With rev-vdW-DF2, we obtain for the neutral selenium vacancy (site 1 of 3) in Pt4S2Se3Te3 (#6) (cell size N_atoms = 24) a DOS near E_F (about ±0.4 eV) of 0.320 states/eV per atom.